Calculated properties

Within PBEsol, Nb2Fe [Pmmm] is found to have a shear modulus G of 55 GPa and a Young's modulus of 152 GPa.